At the DFT (r2SCAN) level, Rh4AsTe3 (Pmm2) shows an E_form of -0.35 eV/atom.
At the r2SCAN+U level, Cr2VO5 (P21/c) shows an E_form of -2.38 eV/atom.
At the r2SCAN+rVV10 level, CuGaGeP3 (P2221) shows an E_form of -0.23 eV/atom.
At the r2SCAN+rVV10 level, W3S7 (R-3m) shows an E_form of -0.50 eV/atom.
At the DFT (r2SCAN) level, Be2InSi2N5 (C2) shows an E_form of -1.03 eV/atom.
At the DFT (r2SCAN) level, AgSnF6 (P-1) shows an E_form of -2.17 eV/atom.
According to DFT (r2SCAN), Cu3HfO5 (P21/c) has an E_form of -1.73 eV/atom.
At the DFT (r2SCAN) level, BaZnSb2O5 (P-1) shows an E_form of -1.89 eV/atom.
At the DFT (r2SCAN) level, ordered Mg0.6Zn0.4O (C2/m) shows an E_form of -2.38 eV/atom.
According to r2SCAN+U, Lu2NiO4 (Pnma) has an E_form of -3.05 eV/atom.
At the r2SCAN+rVV10 level, InAlSnO4 (P21/c) shows an E_form of -2.20 eV/atom.
At the DFT (r2SCAN) level, V7Mn8Si (R3m) shows an E_form of -0.23 eV/atom.
According to r2SCAN+rVV10, Fe3InO6 (P-3m1) has an E_form of -1.70 eV/atom.
At the r2SCAN+rVV10 level, AgGaSnO2 (P1) shows an E_form of -1.31 eV/atom.
According to r2SCAN+rVV10, W3RhP2 (P42/mmc) has an E_form of -0.23 eV/atom.
According to r2SCAN+U, TaWO4 (Pmn21) has an E_form of -2.48 eV/atom.